DFT results

r2SCAN predicts that monoclinic KHf<sub>7</sub>TaC<sub>2</sub>N<sub>8</sub> [Pm] (no spin) has a crystallographic density D<sub>x</sub> of 10.17 g/cm3, a cohesive energy of the solid of 7.21 eV per atom and a Fermi-level density of states of 0.114 per eV per atom.

r2SCAN predicts that NbIr3PdAl [C2/m] has a crystallographic density D<sub>x</sub> of 15.12 g/cm3, a formation energy with respect to competing phases of 76 meV/atom, a cohesive energy of the solid of 6.63 eV per atom and a Fermi-level density of states of 0.33 per eV per atom.

r2SCAN gives SrCoGe2 [Cmcm] a crystallographic density D<sub>x</sub> of 6.15 g/cm3, a formation energy with respect to competing phases of 61 meV/atom, a cohesive energy of the solid of 3.95 eV per atom and a Fermi-level density of states of 0.51 per eV per atom.

LDA gives Mo5N6 [P63/mcm] a crystallographic density D<sub>x</sub> of 8.45 g/cm3, a formation energy with respect to competing phases of -81 meV/atom and a Fermi-level density of states of 0.09 per eV per atom.

r²SCAN+rVV10 predicts that triclinic IrNb<sub>3</sub>Mo<sub>2</sub>Te<sub>8</sub> [P1] has a crystallographic density D<sub>x</sub> of 7.62 g/cm3, a formation energy with respect to competing phases of 64 meV/atom, a cohesive energy of the solid of 4.69 eV per atom and a Fermi-level density of states of 0.24 per eV per atom.

r2SCAN gives MgBe2(PO4)2 [P-31c] a crystallographic density D<sub>x</sub> of 2.99 g/cm3 and a cohesive energy of the solid of 5.76 eV per atom.

r2SCAN predicts that monoclinic NbNi<sub>4</sub>IrCuTe<sub>2</sub> [C2/m] has a crystallographic density D<sub>x</sub> of 9.84 g/cm3, a formation energy with respect to competing phases of 22 meV/atom, a cohesive energy of the solid of 4.78 eV per atom and a Fermi-level density of states of 0.44 per eV per atom.

r2SCAN predicts that triclinic Pt<sub>8</sub>Ge<sub>5</sub>As<sub>3</sub>Se<sub>8</sub> [P1] has a crystallographic density D<sub>x</sub> of 10.20 g/cm3, a formation energy with respect to competing phases of 39 meV/atom, a cohesive energy of the solid of 4.44 eV per atom and a Fermi-level density of states of 0.33 per eV per atom.

r2SCAN predicts that hexagonal MoMnP [P-62m] has a crystallographic density D<sub>x</sub> of 7.88 g/cm3, a formation energy with respect to competing phases of 21 meV/atom, a cohesive energy of the solid of 4.57 eV per atom and a Fermi-level density of states of 0.45 per eV per atom.

r2SCAN predicts that trigonal YHfBe<sub>2</sub>Si<sub>2</sub> [P-3m1] has a crystallographic density D<sub>x</sub> of 6.04 g/cm3, a formation energy with respect to competing phases of 8 meV/atom, a cohesive energy of the solid of 5.26 eV per atom and a Fermi-level density of states of 0.28 per eV per atom.

r2SCAN predicts that rhombohedral Fe<sub>2</sub>P [R-3m] has a crystallographic density D<sub>x</sub> of 6.19 g/cm3, a formation energy with respect to competing phases of 120 meV/atom, a cohesive energy of the solid of 4.44 eV per atom and a Fermi-level density of states of 0.86 per eV per atom. In the lab, Fe2P (P-62m) shows a density of 6.9 g/cm³ (X-ray).

PBEsol gives Sc2ZrTe4 [P21/m] a crystallographic density D<sub>x</sub> of 6.14 g/cm3, a formation energy with respect to competing phases of 24 meV/atom and a Fermi-level density of states of 0.60 per eV per atom.

r²SCAN+rVV10 predicts that TaNbO2NF3 [Pnma] has a crystallographic density D<sub>x</sub> of 5.11 g/cm3, a formation energy with respect to competing phases of 57 meV/atom and a cohesive energy of the solid of 6.40 eV per atom.

r2SCAN predicts that monoclinic GaMoO<sub>2</sub> [P2/c] has a crystallographic density D<sub>x</sub> of 7.13 g/cm3, a formation energy with respect to competing phases of 270 meV/atom, a cohesive energy of the solid of 4.98 eV per atom and a Fermi-level density of states of 0.19 per eV per atom.

r2SCAN predicts that In2Ta3S6 [P321] has a crystallographic density D<sub>x</sub> of 6.48 g/cm3, a cohesive energy of the solid of 5.29 eV per atom and a Fermi-level density of states of 0.236 per eV per atom.

r2SCAN gives cubic Mo<sub>6</sub>ZnP [Pm-3] a crystallographic density D<sub>x</sub> of 9.58 g/cm3, a formation energy with respect to competing phases of 56 meV/atom, a cohesive energy of the solid of 4.97 eV per atom and a Fermi-level density of states of 0.45 per eV per atom.

r²SCAN+U gives tetragonal Mn<sub>2</sub>Ti<sub>3</sub>SnO<sub>12</sub> [P-42<sub>1</sub>m] a crystallographic density D<sub>x</sub> of 5.04 g/cm3 and a formation energy with respect to competing phases of 32 meV/atom.

r2SCAN predicts that TiVCo2SnBi [P-4m2] has a crystallographic density D<sub>x</sub> of 8.91 g/cm3, a formation energy with respect to competing phases of 109 meV/atom and a cohesive energy of the solid of 4.22 eV per atom.

r2SCAN predicts that BiRe2O6 [C2/c] has a crystallographic density D<sub>x</sub> of 10.26 g/cm3, a formation energy with respect to competing phases of -12 meV/atom, a cohesive energy of the solid of 5.44 eV per atom and a Fermi-level density of states of 0.25 per eV per atom.

r2SCAN predicts that ThCo3 [Cmcm] (no spin) has a crystallographic density D<sub>x</sub> of 11.24 g/cm3, a cohesive energy of the solid of 4.79 eV per atom and a Fermi-level density of states of 1.429 per eV per atom.

r2SCAN predicts that TiSi5O12 [P2] has a crystallographic density D<sub>x</sub> of 2.60 g/cm3, a formation energy with respect to competing phases of 29 meV/atom and a cohesive energy of the solid of 6.49 eV per atom.

r²SCAN+rVV10 predicts that 1T-TiS<sub>2</sub> has a crystallographic density D<sub>x</sub> of 3.21 g/cm3, a formation energy with respect to competing phases of -28 meV/atom and a cohesive energy of the solid of 5.20 eV per atom. When it is measured, the density is 3.22 g/cm³ (approximate) and the cohesive energy is 4.94 eV per atom (heats of formation).

r²SCAN+U predicts that Cu3VO4 [Pnnm] has a crystallographic density D<sub>x</sub> of 5.59 g/cm3 and a formation energy with respect to competing phases of 24 meV/atom.

r²SCAN+rVV10 gives body-centered cubic Fr (no spin) a crystallographic density D<sub>x</sub> of 3.28 g/cm3 and a Fermi-level density of states of 1.255 per eV per atom.

r2SCAN predicts that triclinic Ba<sub>8</sub>Hf<sub>6</sub>O<sub>19</sub>(O<sub>2</sub>) [P1] has a crystallographic density D<sub>x</sub> of 7.77 g/cm3, a formation energy with respect to competing phases of 33 meV/atom and a cohesive energy of the solid of 6.70 eV per atom.

r2SCAN predicts that hexagonal Ru<sub>5</sub>Si [P-62m] has a crystallographic density D<sub>x</sub> of 11.08 g/cm3, a formation energy with respect to competing phases of 192 meV/atom, a cohesive energy of the solid of 6.05 eV per atom and a Fermi-level density of states of 0.95 per eV per atom.

r²SCAN+rVV10 predicts that K6Bi2O [Amm2] has a crystallographic density D<sub>x</sub> of 3.63 g/cm3, a formation energy with respect to competing phases of 89 meV/atom, a cohesive energy of the solid of 2.19 eV per atom and a Fermi-level density of states of 0.06 per eV per atom.

r²SCAN+rVV10 gives triclinic HgSe [P1] (no spin) a crystallographic density D<sub>x</sub> of 7.85 g/cm3 and a cohesive energy of the solid of 1.92 eV per atom. Experiment gives HgSe (F-43m) a density of 8.25 g/cm³ (300 K) and a cohesive energy of 1.82 eV per atom (298 K).

r2SCAN predicts that tetragonal Fe<sub>2</sub>GaB<sub>2</sub> [I4<sub>1</sub>/amd] has a crystallographic density D<sub>x</sub> of 7.38 g/cm3, a formation energy with respect to competing phases of 77 meV/atom, a cohesive energy of the solid of 5.05 eV per atom and a Fermi-level density of states of 0.21 per eV per atom.

r²SCAN+U gives Co3Al2O6 [C2/m] a crystallographic density D<sub>x</sub> of 5.18 g/cm3 and a formation energy with respect to competing phases of 122 meV/atom.

r2SCAN predicts that cubic Ni<sub>8</sub>PtBe<sub>3</sub>Si<sub>4</sub> [Pm-3m] has a crystallographic density D<sub>x</sub> of 8.01 g/cm3, a formation energy with respect to competing phases of 117 meV/atom, a cohesive energy of the solid of 5.00 eV per atom and a Fermi-level density of states of 0.47 per eV per atom.

r2SCAN predicts that tetragonal Zr<sub>9</sub>S<sub>2</sub> [I4<sub>1</sub>/amd] has a crystallographic density D<sub>x</sub> of 6.35 g/cm3, a formation energy with respect to competing phases of -6 meV/atom, a cohesive energy of the solid of 5.88 eV per atom and a Fermi-level density of states of 0.93 per eV per atom.